Calculations on ErVO4 in I41/a with r2SCAN, of the electrons alone, at long wavelengths yield a refr. index of 2.162 and a birefringence Δn of 0.103.